Calculated properties

With r2SCAN + Boltzmann transport, we obtain for B19 AuCd (remark: this method missed its lab check) an electron-phonon resistivity at 673 K along [100] of 15.7 μΩ·cm, an electrical resistivity due to phonon scattering at 673 K, current along b of 19.0 μΩ·cm, a c-axis phonon-limited resistivity at 673 K of 18.6 μΩ·cm and an average electrical resistivity over crystal directions at 673 K, phonon scattering only of 17.7 μΩ·cm.
Calculations on the gas-phase reaction GaCl2(NH2) → GaCl2 + NH2 with a collision-limit estimate on PBE0-D3(BJ) (remark: not checked against measurements) yield a log₁₀ of the upper-bound high-pressure-limit rate coefficient in s⁻¹ at 200 °C of -20.3, a log₁₀ of the upper-bound high-pressure-limit rate coefficient in s⁻¹ at 300 °C of -13.6 and a log₁₀ of the upper-bound high-pressure-limit rate coefficient in s⁻¹ at 400 °C of -9.0.
Calculations on an isolated pair of neutral Na and Lu atoms (lowest electronic state found, relative to the separate atoms) with scalar-relativistic r2SCAN (remark: not checked against measurements) yield an interaction energy at a separation of 1.2 Å of 41.17 eV, an interaction energy at a separation of 1.3 Å of 28.26 eV, an interaction energy at a separation of 1.4 Å of 19.58 eV, an interaction energy at a separation of 1.5 Å of 13.66 eV, an interaction energy at a separation of 1.6 Å of 9.544 eV and an interaction energy at a separation of 1.8 Å of 4.880 eV.
Calculations on a Zn atom (bonded to 4 O; 3.91 Å from the defect) at an O vacancy holding one H (charge -1; as H on metal; the missing O was bonded to 2 Ga and 1 Zn; nearest metals Ga at 1.4 Å, Zn at 1.5 Å, Ga at 2.1 Å, Zn at 3.1 Å and Ga at 3.3 Å) in amorphous GaZnO_x (Ga/Zn = 2/1) with DFT (r2SCAN) (remark: such values missed their lab check; a learned potential made the glass; metals trap two of the electrons, and in HSE06 such forms are almost never as stable as charge +1) yield a QCC C_Q for Zn-67 of -17.5 MHz and an electric field gradient asymmetry parameter of 0.85.